Simulation summary

crystal  space group  system  functional  remark  result
MgZnHf$_4$O$_{10}$  #38  -  LAK  doubtful: it includes the strain energy of another functional's geometry  energy of formation -3.52 eV/atom
PtAg$_3$  #221  (311)-oriented surface, film 7.3 angstroms in thickness  r2SCAN+D3(BJ)-ATM+SOC  -  density of states within about 0.2 eV of the Fermi level 0.345 states/eV per atom